DFT-HSE06 gives a Se-on-O substitution in InGaZnO4 [P2/m, No. 10] (Ga and Zn ordered in rows, charge +1, spin 1/2, on the O site with 2 Ga and 2 Zn at a mean 2.03 Å, about Cs symmetry, nucleus: In with 6 O at 2.13 to 2.25 Å, 4.65 Å from the atom with the most spin, mean of 2 alike) (remark: this charge is never the stable one; the isotropic part lacks core polarization) a principal ¹¹⁵In hyperfine value (smallest in size) of -16.5 MHz, a principal ¹¹⁵In hyperfine value (middle in size) of -18.6 MHz and a principal ¹¹⁵In hyperfine value (largest in size) of -18.8 MHz.

DFT-HSE06 gives the complex formed by a Ge-on-In substitution and a N-on-O substitution in bixbyite In2O3 [Ia-3, No. 206] (charge +1, spin 1/2, on the In site with 6 O at a mean 2.18 Å, about C1 symmetry, nucleus: In with 6 O at 2.12 to 2.29 Å, 4.06 Å from the atom with the most spin) (remark: this charge is never the stable one; the isotropic part lacks core polarization) a principal ¹¹⁵In hyperfine value (smallest in size) of -11.4 MHz, a principal ¹¹⁵In hyperfine value (middle in size) of -11.9 MHz and a principal ¹¹⁵In hyperfine value (largest in size) of -12.0 MHz.